Within LDA, Pca2₁ Hf₀.₅Zr₀.₅O₂ with 3.12% Ba on cation sites, compensated by vacancies on 1.56% of O sites ((111) thin film under +3% biaxial strain, one quasirandom Zr₁₆Hf₁₅BaO₆₃ supercell) (remark: not checked against measurements) is found to have a mean static permittivity (at fixed strain) of 27.3, a static permittivity normal to the film (at fixed strain) of 25.3, a mean optical permittivity of 5.29, a static permittivity along the long axis a (at fixed strain) of 22.8, a static permittivity along b (at fixed strain) of 29.0 and a static permittivity along the polar axis c (at fixed strain) of 30.2.
Within r2SCAN, the P21/c monoclinic phase of ZrO₂ with Ce dopants occupying 6.25% of cation sites (on a (001) polar-phase template at +2% epitaxial strain, in its own energetically favored orientation, one Zr₃₀Ce₂O₆₄ quasirandom configuration) (remark: not checked against measurements) is found to have a mean static permittivity (at fixed strain) of 20.9, a static permittivity normal to the film (at fixed strain, with its long axis in the film's plane and its twofold axis in the film's plane) of 23.5, a mean optical permittivity of 4.95, a lowest principal static permittivity (at fixed strain) of 17.8, a middle principal static permittivity (at fixed strain) of 21.4 and a highest principal static permittivity (at fixed strain) of 23.5.